First-principles data

When NaRuF₆ (R-3, #148) is calculated with AM05 (remark: without LO-TO splitting), the maximum zone-center phonon frequency (no LO-TO splitting) is 642 cm^-1. We ran DFT (LDA) on ZnGeO₃ (Amm2, #38) (uniaxial [010] strain of +3%) and found that its average volume per atom is 13.8 Å3/atom. We ran WC on ScIr2Ga (Fm-3m) (-1% biaxial strain in the (110) plane) and found that its DOS within ~0.2 eV of E_F is 0.108 states/eV per atom. We ran DFT-r2SCAN on NaLiNb2O4 (P-3m1) (1 + 1 superlattice) and found that its κ_l,avg (300 K) is 20.09 W/m-K, its κ_lat ⊥ c at 300 K is 27.56 W/m-K, its c-axis lattice thermal conductivity at 300 K is 5.136 W/m-K and its mean κ_lat of the monoisotopic crystal at T = 300 K is 20.25 W/m-K.